Computed values

BaSi₃P₂Se₄ (space group C2/c); HSE06 hybrid DFT; theoretical least direct gap 2.57 eV
Y₂Se₂S (space group Pmmm); HSE06 hybrid DFT; theoretical least direct gap 2.40 eV; density 4.29 g/cm³; energy above competing phases 22 meV/atom
ZrTeCl₂ (space group Pnma); HSE06 hybrid DFT; theoretical least direct gap 1.37 eV
Y₃NF₆ (space group Fd-3m); HSE06 hybrid DFT; theoretical least direct gap 4.44 eV
CsCuF4 (space group I4/mcm); HSE06 hybrid DFT; theoretical least direct gap 4.16 eV
BaV(PO₄)₂ (space group C2/m); HSE06 hybrid DFT; theoretical least direct gap 3.16 eV
CsHgCl3 (space group I4/mcm); HSE06 hybrid DFT; theoretical least direct gap 1.49 eV
Pb3La2Br12 (space group P-3); DFT (PBE); theoretical least direct gap 2.95 eV